First-principles data

Within r²SCAN+rVV10, the (10-1) surface of Sn2GeO6 (P21/c) is found to have a surface energy per unit area of 1.6 J/m2.
The (100) surface of Sc3Rh5B2 (P4/mbm) was studied in r2SCAN, where its surface energy per unit area equals 2.3 J/m2.
Within r2SCAN, Fe₃Pd (111) (No. 225) is found to have a surface energy per unit area of 2.2 J/m2.
Within r2SCAN, Zr₂TlC (101̄0) (No. 194) is found to have a surface energy per unit area of 1.7 J/m2.
Within r²SCAN+rVV10, the (100) surface of Ti3O4 (Pm-3m) is found to have a surface energy per unit area of 1.3 J/m2.
AlB2-type VB₂ (112̄2) (No. 191) was studied in r2SCAN, where its surface energy per unit area equals 2.4 J/m2.
Within r2SCAN, Cr₃B₄ (101) (No. 71) is found to have a surface energy per unit area of 2.6 J/m2.
The (10-12) surface of Pt3SbP5 (P3) was studied in r2SCAN (remark: may be polar), where its surface energy per unit area equals 1.5 J/m2.
Co₂₁Ge₂B₆ (100) (No. 225) was studied in r2SCAN, where its surface energy per unit area equals 2.3 J/m2.
Within r²SCAN+rVV10, the (001) surface of NaCd2ScHf2S8 (P2221) is found to have a surface energy per unit area of 0.7 J/m2.
TiTa₄N₅ (101̄0) (No. 189) was studied in r2SCAN, where its surface energy per unit area equals 3.2 J/m2.
Within r²SCAN+rVV10, ScZr₅Ru₈Bi₂ (211) (No. 123) is found to have a surface energy per unit area of 2.2 J/m2.
The (11-20) surface of wurtzite GaSb (P63mc) was studied in r²SCAN+rVV10, where its surface energy per unit area equals 0.6 J/m2.
Within r2SCAN, Li₃Sb(OH)₆Cl₂ (011̄2) (No. 166) is found to have a surface energy per unit area of 0.3 J/m2.
Hf₁₂O₂₃ (11̄1) (No. 1) was studied in r2SCAN (remark: may be polar), where its surface energy per unit area equals 1.6 J/m2.
Within r2SCAN, Nb₃Rh (100) (No. 123) is found to have a surface energy per unit area of 2.1 J/m2.
Ir₃CuGa₆ (011̄1) (No. 156) was studied in r2SCAN, where its surface energy per unit area equals 1.1 J/m2.
Within r²SCAN+rVV10, ordered In₀.₅Al₀.₅N (010) (No. 33) is found to have a surface energy per unit area of 2.2 J/m2.
Within r2SCAN, the (110) surface of pyrite FeS2 (Pa-3) (no spin) is found to have a surface energy per unit area of 1.6 J/m2.
La₂Pd₃Hg₅ (231) (No. 72) was studied in r2SCAN, where its surface energy per unit area equals 0.8 J/m2.
Within r²SCAN+rVV10, Hg₇Zn₈MnSe₈S₈ (011̄5) (No. 160) is found to have a surface energy per unit area of 0.6 J/m2.
Within r2SCAN, tetragonal ZrO₂ (102) is found to have a surface energy per unit area of 1.2 J/m2. In the lab, ZrO2 (tetragonal, P42/nmc) shows a mean surface energy of 0.9 J/m² (nanostructure, surface enthalpy, nanocrystalline samples, area from XRD crystallite size, oxide melt solution calorimetry).
Cu₃Be₄Al₅O₁₆ (11̄1) (No. 2) was studied in r²SCAN+U (remark: may be polar), where its surface energy per unit area equals 1.7 J/m2.
V₃Ni₆Al (100) (No. 11) was studied in r2SCAN, where its surface energy per unit area equals 2.4 J/m2.
ordered OsAs₀.₅P₁.₅ (101) (No. 6) was studied in r²SCAN+rVV10 (remark: may be polar), where its surface energy per unit area equals 2.1 J/m2.
The (20-1) surface of Cs4Bi2O5 (P21/m) was studied in r²SCAN+rVV10, where its surface energy per unit area equals 0.2 J/m2.
K₄Bi₃SbO₁₂ (101̄0) (No. 146) was studied in r2SCAN (remark: may be polar), where its surface energy per unit area equals 0.8 J/m2.
Within r2SCAN, L12 TaCo₃ (221) is found to have a surface energy per unit area of 2.9 J/m2.
Ba₄As₂Te (310) (No. 122) was studied in r2SCAN, where its surface energy per unit area equals 0.6 J/m2.
Sr₂La₂As₃ (0001) (No. 166) was studied in r²SCAN+rVV10, where its surface energy per unit area equals 0.3 J/m2.
The (010) surface of Sr9Bi2Te6 (P21/c) was studied in r²SCAN+rVV10 (remark: may be polar), where its surface energy per unit area equals 0.7 J/m2.
ZnIn₁₆Al₁₄SiP₃₂ (110) (No. 1) was studied in r²SCAN+rVV10, where its surface energy per unit area equals 1.0 J/m2.